{"compound": "MnCmSe3", "space_group": "Cmcm, #63", "method": "r2SCAN", "total moment μ_tot [μB per formula unit]": 11, "μ_0M_s [T]": 1.13, "electron spin polarisation at εF [%]": 100}
{"compound": "RaMn2Cm2O7", "space_group": "I4/mmm, #139", "method": "r²SCAN+U", "total moment μ_tot [μB per formula unit]": 0.00}
{"compound": "Cm2GeMoO8", "space_group": "I-4", "method": "r2SCAN", "total moment μ_tot [μB per formula unit]": 0.00}
{"compound": "CmZn3As3", "space_group": "R-3, #148", "method": "r2SCAN", "total moment μ_tot [μB per formula unit]": 0.00}